Within MACE-MPA-0+D3(BJ) (machine-learned potential), Sb<sub>8</sub>SeS<sub>11</sub> (#6) is found to have a bulk modulus of 29 GPa. Hg<sub>2</sub>AsI (#160) was studied in PET-OMAD-S (machine-learned potential), where its bulk modulus equals 28 GPa. Within MACE-MPA-0 (machine-learned potential), CdMgZnO<sub>3</sub> (#1) is found to have a bulk modulus of 99 GPa. Within MACE-MPA-0+D3(BJ) (machine-learned potential), Sc<sub>2</sub>GaAlO<sub>6</sub> (#146) is found to have a bulk modulus of 191 GPa. YThNi<sub>4</sub>B<sub>4</sub>C<sub>2</sub> (#65) was studied in SevenNet-0 (machine-learned potential), where its bulk modulus equals 199 GPa. MgCd<sub>5</sub>SSe<sub>2</sub>Te<sub>3</sub> (#8) was studied in PET-OMAD-S (machine-learned potential), where its bulk modulus equals 45 GPa. Within MACE-MPA-0 (machine-learned potential), Sn2CSi9 (P3) is found to have a bulk modulus of 61 GPa. Experiment gives CsCdF3 (Pm-3m) a bulk modulus of 63.31 GPa (perovskite (cubic), 298 K, adiabatic, ultrasonic pulse). perovskite cesium cadmium fluoride was studied in DFT-PBE, where its bulk modulus equals 54 GPa. Sr<sub>2</sub>CaPbO (#123) was studied in PBE+D3(BJ), where its bulk modulus equals 48 GPa. Ti7C3N4 (R3m) was studied in MACE-MPA-0 (machine-learned potential), where its bulk modulus equals 274 GPa. Within DFT-PBEsol, SnGeSi2O8 (Immm) is found to have a bulk modulus of 248 GPa. KNaH2 (P4/mmm) was studied in PET-OMAD-S (machine-learned potential), where its bulk modulus equals 16 GPa. Within DFT-PBE, MgCd<sub>4</sub>Se<sub>5</sub> (#160) is found to have a bulk modulus of 45 GPa. Within MACE-MPA-0 (machine-learned potential), CoPt<sub>2</sub>Ni (#47) is found to have a bulk modulus of 230 GPa. CoCdAs (#129) was studied in MACE-MPA-0 (machine-learned potential), where its bulk modulus equals 94 GPa. Within PET-OMat-S (machine-learned potential), RhCoNiAl<sub>3</sub> (#71) is found to have a bulk modulus of 170 GPa. Within PET-OMat-S (machine-learned potential), Li<sub>2</sub>TaNbO<sub>6</sub> (#146) is found to have a bulk modulus of 114 GPa. Within DFT-PBE, In<sub>3</sub>Ga<sub>2</sub>P<sub>5</sub> (#119) is found to have a bulk modulus of 66 GPa. HgZnTeSe (#156) was studied in DFT-PBE, where its bulk modulus equals 40 GPa. BaSrTiO<sub>4</sub> (#107) was studied in DFT-PBEsol, where its bulk modulus equals 124 GPa. When NaF (Fm-3m) is measured, the bulk modulus is 46.5 GPa (NaCl structure, 298 K, adiabatic). rock-salt NaF (Fm-3m) was studied in PW91, where its bulk modulus equals 48 GPa. Hg4Te3Se (P-43m) was studied in DFT-PBEsol, where its bulk modulus equals 44 GPa. Within PET-OMat-S+D3(BJ) (machine-learned potential), SnPtS<sub>2</sub>Se<sub>2</sub> (#6) is found to have a bulk modulus of 52 GPa. Within MEAM (force field), Bh-ordered CoPt is found to have a bulk modulus of 244 GPa.